DFT results

DFT-LDA predicts that xenon [P6_3/mmc, no. 194] (pressure: 3 GPa) has a lowest optical phonon at the zone centre (negative if imaginary) of 41.60 cm⁻¹.

DFT (PBEsol) gives Al3SbAs2 [P-3m1, no. 164] (P3m1 site ordering, fraction of unlike pairs = 17%) a volume of 19.8 Å³/atom.